Simulation summary

Be3PbS4 [P-43m] by WC => calculated direct gap E_g,dir 1.442 eV
Ge2TaTi2V [Immm, #71] by SG4 => electronic DOS in a window of about ±0.2 eV centered on the Fermi energy 0.551 states/eV per atom